Simulation summary

| formula | symmetry | case | theory | remark | typical nearest-neighbour Mo–Mo separation [angstrom] | typical separation of Mo from its nearest Ni neighbour [angstrom] | typical separation of Mo from its nearest Si neighbour [angstrom] | typical nearest-neighbour Ni–Ni separation [angstrom] | typical separation of Ni from its nearest Si neighbour [angstrom] | typical nearest-neighbour Si–Si separation [angstrom] |
|---|---|---|---|---|---|---|---|---|---|---|
| nickel monosilicide | Pnma, no. 62 | Mo randomly substituted for Ni, concentration 6% on the nickel sublattice, 3.1 per 100 sites overall | GGA-PBEsol | a cell changed shape, which a film might not allow | 4.19 | 2.69 | 2.38 | 2.64 | 2.27 | 2.62 |